Task: estimate the ωB97M-V//ωB97X-D3(BJ) result for gaseous Mg(tBu)2 (name: bis(tert-butyl)magnesium).
Answer: Mg 3s contribution to the orbital occupied by the extra electron at the optimized anion geometry 42 %, C 2p contribution to the orbital occupied by the extra electron at the optimized anion geometry 13 %, C 2s contribution to the orbital occupied by the extra electron at the optimized anion geometry 5 %, excess-electron orbital weight outside the occupied free-atom shells (relaxed anion) 37 % and r_rms of the extra electron's orbital in the relaxed anion 2.8 Å